Calculated properties

r²SCAN gives YTaN2 (Pnma) a rigidity modulus of 154 GPa and a Young's modulus E of 378 GPa.
r²SCAN predicts that Co8Hf6Sc3 (P4/m) has a rigidity modulus of 72 GPa and a Young's modulus E of 181 GPa.
r²SCAN predicts that ZrN (P63/mmc) has a rigidity modulus of 175 GPa and a Young's modulus E of 427 GPa. When ZrN (NaCl type, Fm-3m) is measured, the shear modulus is 159 GPa. When ZrN (fcc, Fm-3m) is measured, the Young's modulus is 510 GPa.
r²SCAN predicts that Sn11Pd12TiLa12 (Amm2) has a rigidity modulus of 37 GPa and a Young's modulus E of 98 GPa.
r²SCAN predicts that VZr2Si2 (P4/mbm) has a rigidity modulus of 99 GPa and a Young's modulus E of 242 GPa.
r²SCAN gives InY3As2Te2 (R-3m) a rigidity modulus of 31 GPa and a Young's modulus E of 75 GPa.
r2SCAN+rVV10 gives LiTeO3 (R3) a rigidity modulus of 59 GPa and a Young's modulus E of 141 GPa.
GGA-PBEsol predicts that Nb2AuN (Cmcm) has a rigidity modulus of 84 GPa and a Young's modulus E of 226 GPa.
r²SCAN predicts that ZB InAs has a rigidity modulus of 29 GPa and a Young's modulus E of 74 GPa. When it is measured, the shear modulus is 28 GPa and the Young's modulus is 76 GPa (polycrystal).
r2SCAN+rVV10 predicts that Na2Pd2In (Immm) has a rigidity modulus of 19 GPa and a Young's modulus E of 50 GPa.
r2SCAN+rVV10 gives In2Na3P3 (Cmc21) a rigidity modulus of 21 GPa and a Young's modulus E of 55 GPa.
r²SCAN gives ScSr2O3F (P4/nmm) a rigidity modulus of 50 GPa and a Young's modulus E of 130 GPa.
r2SCAN+rVV10 predicts that AlFr6Sb3 (P21/m) has a rigidity modulus of 9 GPa and a Young's modulus E of 23 GPa.
r2SCAN+rVV10 predicts that Ga2MgTe4 (Pc) has a rigidity modulus of 17 GPa and a Young's modulus E of 43 GPa.
r²SCAN gives Ti5TaBi2 (P4/mmm) a rigidity modulus of 61 GPa and a Young's modulus E of 155 GPa.
r2SCAN+rVV10 gives full-Heusler GaTaFe2 a rigidity modulus of 152 GPa and a Young's modulus E of 380 GPa.